Calculated properties

Task: estimate the DFT (PBEsol) result for Ni6CoMn (P4/mmm, #123) (-3% uniaxial deformation along [110]).
Answer: V/N 10.5 Å³/atom

Q: What does PET-MAD-S 1.6 (machine-learned potential) give for ZrNbN2 (P4/mmm)?
A: The V/N is 11.5 Å³/atom.

Q: What does PET-OMat-S (machine-learned potential) give for K5NBr2 (P4/mmm, #123)?
A: The V/N is 34.9 Å³/atom.

Q: What does DFT (r2SCAN) give for GeSi7C8 (Pm)?
A: The V/N is 10.5 Å³/atom.